Simulation summary

HSE12s run on Ti₃WO₈(010) surface (space group Immm), d_slab = 9.8 Å finished: magnetic moment = 0.2 Bohr magnetons per atom
HISS run on CrPdO₄(110) surface (space group I4₁md), d_slab = 8.9 Å finished: magnetic moment = 0.2 Bohr magnetons per atom
vdW-DF run on FeCr₂ (space group Fmmm) finished: magnetic moment = 0.6 Bohr magnetons per atom
HSE run on MnScGe(001) surface (space group I4/mmm), d_slab = 6.7 Å (remark: doubtful: the cells may be in different spin or electronic states, so their differences needn't come from the stated change) finished: magnetic moment = 1.0 Bohr magnetons per atom
r²SCAN run on Fe3Ga (space group Cmcm) finished: magnetic moment = 1.8 Bohr magnetons per atom
HSE12 run on MnK₂GeF₆ (space group R3̄) finished: magnetic moment = 0.5 Bohr magnetons per atom
BEEF-vdW run on Zn₂CoMn (space group Pmmm) finished: magnetic moment = 1.1 Bohr magnetons per atom
r²SCAN run on GdTi2Ir2 (space group Fmmm) finished: magnetic moment = 1.6 Bohr magnetons per atom
GGA-PBEsol run on Pt₂Fe₃ (space group I4/mmm) (remark: doubtful: it relaxed to a cell whose proportions differ from the given one's by over 8%) finished: magnetic moment = 1.8 Bohr magnetons per atom
r²SCAN run on Cu₂PtMn(100) surface (space group I4/mmm), d_slab = 5.5 Å finished: magnetic moment = 1.2 Bohr magnetons per atom
v2-sregTM run on PtVS₄ (space group C2/m), sheet, 2L finished: magnetic moment = 0.2 Bohr magnetons per atom
r²SCAN run on lithium hexachloroiridate(IV) (Li₂IrCl₆) (space group R3̄), sheet, 2L finished: magnetic moment = 0.1 Bohr magnetons per atom